First-principles data

an unsupported 6-cation-layer HfO₂ (001) slab cleaved from the monoclinic P21/c phase (with 3 H2O taken up on each face per 26 Å² cell) was studied in LDA on r²SCAN+rVV10 geometries (remark: not checked against measurements; some molecules are loosely bound and turn easily; sensitive to the arrangement of H), where its absolute value of the vacuum-level discontinuity across the film equals 0.00 eV. Within PBEsol on r²SCAN+rVV10 geometries, an unsupported 6-cation-layer ZrO₂ (100) slab cleaved from the monoclinic P21/c phase (with 1 H2O taken up on each face per 28 Å² cell) (remark: not checked against measurements; sensitive to the arrangement of H) is found to have an absolute value of the vacuum-level discontinuity across the film of 0.00 eV. a free-standing (011) film of 8 cation layers cut from monoclinic (P21/c) Hf0.5Zr0.5O2 (Hf and Zr in alternate planes, with 1 × (O replaced by NH) on each face per 38 Å² cell) was studied in LDA on r²SCAN+rVV10 geometries (remark: not checked against measurements; sensitive to the arrangement of H), where its absolute value of the vacuum-level discontinuity across the film equals 0.04 eV. brookite TiO₂(001) (Pbca, free-standing slab, 6 cation layers) (indexed on a 9.2 × 5.4 × 5.1 Å cell, with 5 H2O taken up on each face per 50 Å² cell) was studied in LDA on r²SCAN+rVV10 geometries (remark: not checked against measurements; some molecules are loosely bound and turn easily; sensitive to the arrangement of H), where its absolute value of the vacuum-level discontinuity across the film equals 0.79 eV.